Computed values

Within r2SCAN, orthorhombic MgTa₂O₄ (space group Pbcn) is found to have a shear modulus G of 116 GPa and a modulus of elasticity of 286 GPa.
Ge3Se2 (space group P-3m1) was studied in HSE06, where its magnetic moment per atom equals 0.00 Bohr magnetons per atom.
Within r2SCAN, hexagonal DyHg₂ (space group P6/mmm) is found to have a theoretical density of 13.23 g/cm3, an energy above the convex hull of competing phases of 13 meV atom⁻¹ and a total density of states (TDOS) at E_F of 0.51 per eV per atom.
rhombohedral KLuMg₆Se₂S₆ (space group R3̄m) was studied in HSE06, where its calculated electronic band gap equals 2.92 eV.
Within r²SCAN+D4, the (101̄4) face of rhombohedral GeP₃ (space group R3̄m) is found to have an electron work function of 5.02 eV.
triclinic YMg₅Al₉C₁₀ (space group P1) was studied in HSE06, where its calculated electronic band gap equals 2.17 eV.
Within HSE06, α-PbO2-type MgF₂ is found to have a magnetic moment per atom of 0.00 Bohr magnetons per atom.
orthorhombic Na₂HgCl₄ (space group Cmmm) was studied in r2SCAN, where its electronic part of the relative permittivity at the r²SCAN level equals 2.95.